Calculated properties

Ni2ScSbO6 (space group R3)
functional: r²SCAN+U
nearest neighbours (Sb–O): 1.97 Å
nearest neighbours (Ni–O): 2.04 Å
nearest neighbours (Sc–O): 2.05 Å

Nb2S3 (space group P21/m)
functional: r²SCAN
nearest neighbours (Nb–S): 2.39 Å

TbHoO2Br2 (space group P4mm)
functional: r²SCAN+rVV10
nearest neighbours (Ho–O): 2.21 Å
nearest neighbours (Tb–O): 2.23 Å
nearest neighbours (Tb–Br): 3.14 Å
nearest neighbours (Ho–Br): 3.15 Å

Ba10Cu5O17 (space group P-1, triclinic)
functional: r²SCAN
nearest neighbours (Cu–O): 1.85 Å
nearest neighbours (Ba–O): 2.65 Å